| compound | system | functional | remark | result |
|---|---|---|---|---|
| amorphous form of InGaZnO4 | In atom (with a share of the trapped electrons; neighbours O at 2.07, 2.19, 2.37, 2.37 and 2.46 Å; nearest metal Zn at 2.71 Å; 2.0 Å from the defect) at an O vacancy (charge 0; the missing O was bonded to 1 In and 3 Zn; nearest metals Zn at 1.7 Å, Zn at 1.9 Å, In at 2.0 Å, Zn at 2.5 Å and Ga at 3.5 Å) | LAK on r2SCAN geometries | such values missed their lab check, which had only other elements; a learned potential made the glass; it may ionize in a larger cell | nuclear quadrupole interaction constant C_Q(¹¹⁵In) -322 MHz; quadrupolar asymmetry 0.73 |
| a-In–Ga–Zn–O with cation ratio In:Ga:Zn = 1:3:2 | In atom (bonded to 6 O at 2.13 to 2.24 Å), defect-free quenched configuration #4 | LAK on r2SCAN geometries | such values missed their lab check, which had only other elements; a learned potential made the glass; the sign means little, as η is near 1 | nuclear quadrupole interaction constant C_Q(¹¹⁵In) 142 MHz |
| amorphous form of In2O3 | In atom (bonded to 5 O; 2.85 Å from the defect) at interstitial H (charge +1; as a hydroxyl; nearest metals In at 2.6 Å, In at 2.6 Å, In at 2.9 Å, In at 3.0 Å and In at 3.2 Å) | r²SCAN | such values missed their lab check, which had only other elements; a learned potential made the glass | nuclear quadrupole interaction constant C_Q(¹¹⁵In) -247 MHz; quadrupolar asymmetry 0.80 |
| amorphous In-Ga-Zn oxide (In:Ga:Zn = 10:1:1) | In atom (bonded to 5 O; to 4 O without the defect; 3.53 Å from the defect) at interstitial H (charge -1; as H on metal; nearest metals In at 1.8 Å, In at 1.8 Å, In at 3.2 Å, In at 3.3 Å and In at 3.5 Å) | HSE06 on r2SCAN geometries | such values missed their lab check, which had only other elements; a learned potential made the glass; usually not the lowest form at this charge; includes a lasting rearrangement of the glass | nuclear quadrupole interaction constant C_Q(¹¹⁵In) 134 MHz |
| a-In–Ga–Zn–O with cation ratio In:Ga:Zn = 2:1:3 | In atom (bonded to 6 O; 3.59 Å from the defect) at an O vacancy (charge +2; the missing O was bonded to 1 In and 2 Zn; nearest metals Zn at 2.2 Å, Zn at 2.3 Å, In at 2.4 Å, Zn at 3.1 Å and In at 3.1 Å) | HSE06 on r2SCAN geometries | such values missed their lab check, which had only other elements; a learned potential made the glass | nuclear quadrupole interaction constant C_Q(¹¹⁵In) 209 MHz |
| amorphous In-Ga-Zn oxide (In:Ga:Zn = 4:2:3) | In atom (neighbours O at 2.11, 2.17, 2.19, 2.26 and 2.35 Å; H at 1.83 Å; nearest metal In at 3.03 Å; 1.83 Å from the defect) at an O vacancy holding one H (charge +1; as H on metal; the missing O was bonded to 3 In; nearest metals In at 2.0 Å, In at 2.5 Å, Zn at 2.8 Å, In at 2.9 Å and In at 3.3 Å) | r²SCAN | such values missed their lab check, which had only other elements; a learned potential made the glass | nuclear quadrupole interaction constant C_Q(¹¹⁵In) 169 MHz; quadrupolar asymmetry 0.21 |
| a-InGaO (In:Ga = 1:1) | In atom (bonded to 6 O; 3.64 Å from the defect) at interstitial H (charge -1; as H on metal; nearest metals In at 1.9 Å, In at 2.3 Å, In at 2.7 Å, In at 3.2 Å and Ga at 3.4 Å) | HSE06 on r2SCAN geometries | such values missed their lab check, which had only other elements; a learned potential made the glass; usually not the lowest form at this charge | nuclear quadrupole interaction constant C_Q(¹¹⁵In) -375 MHz |
| amorphous In-Ga oxide (In:Ga = 3:1) | In atom (bonded to 6 O; 3.10 Å from the defect) at an O vacancy holding one H (charge +1; as H on metal; the missing O was bonded to 1 In and 2 Ga; nearest metals Ga at 1.8 Å, Ga at 2.2 Å, In at 2.3 Å, In at 3.2 Å and Ga at 3.2 Å) | LAK on r2SCAN geometries | such values missed their lab check, which had only other elements; a learned potential made the glass | nuclear quadrupole interaction constant C_Q(¹¹⁵In) -289 MHz |